Computed values

DFT-r2SCAN predicts that Zn3P2O8 (P-1) has a heat of formation of -2.12 eV/atom. Experiment gives Zn3P2O8 (phase not stated) a formation enthalpy of -2892 kJ/mol (298 K).
r2SCAN+D3(BJ) predicts that rhombohedral ErOF has an atomic volume of 12.8 Å^3/atom.
TPSS gives orthorhombic Ga4CO4 (Cmc2_1) (remark: doubtful) a mh* (harmonic average over directions) of 0.927 mₑ.
DFT-PBEsol predicts that hexagonal Au3InSn2 (P6/mmm) has a density of 11.12 g cm⁻³, an average nearest-neighbor distance ⟨dNN⟩ of 2.905 Å, an a-axis length of 5.746 Å, a c lattice constant of 4.926 Å and an average distance from the Au site to its 10 nearest neighbors of 2.912 Å.
DFT-PBEsol gives tetragonal HfZr4Zn5 (P4/mmm) (uniaxially strained by +1.6% along [100], zero transverse strain) a N(E) within ~0.2 eV of EF of 0.287 states/eV per atom, a strain energy of 2.140 meV per atom and a uniaxial normal stress (compression negative) of 2.340 GPa.
DFT-r2SCAN predicts that orthorhombic Sc2PdGa2 (Amm2) has an atomic volume of 18.1 Å^3/atom.
DFT-r2SCAN gives Ca3CuN2O (P4/mmm) (+2% uniaxial strain along [001]) a ⟨ε⊥⟩ of -0.440 %.
DFT-HSE06 predicts that monoclinic La6GeTe3S2 (C2/m) has an atomic volume of 30.3 Å^3/atom.
TM predicts that tetragonal Y2AuAg3 (P4mm) has an atomic volume of 20.6 Å^3/atom.
MN15 gives rhombohedral CsCrTe2 (R3m) (external pressure of 0.5 GPa) a calculated bandgap of 1.69 eV.
DFT (LDA) gives tetragonal AgPd5Cd2 (I4/mmm) a N(E) within ~0.2 eV of EF of 0.636 states/eV per atom.
DFT-PBEsol predicts that Heusler MnCo2Ge (biaxial ε∥ = -0.8%, (001) plane) has a reflectivity at 589 nm of 58.68 %, a n(589 nm) of 4.699, a k at 589 nm of 3.607, a n(193 nm) of 1.900 and a k at 193 nm of 1.755.